First-principles data

DFT (r2SCAN) gives Sr<sub>4</sub>YZn<sub>5</sub> (P4/mmm) a shear modulus G of 21.2 GPa, a modulus of elasticity in tension of 52.4 GPa, a Poisson ratio of 0.24, a crystal density of 4.60 g cm⁻³, a bulk modulus of elasticity of 33.0 GPa and an A<sub>U</sub> of 0.23. DFT (r2SCAN) predicts that LiPdRhF<sub>6</sub> (P-31c) has an average Bader charge of Li of 0.92 e, an average Bader charge of Pd of 1.36 e, an average Bader charge of Rh of 1.69 e and an average Bader charge of F of -0.66 e.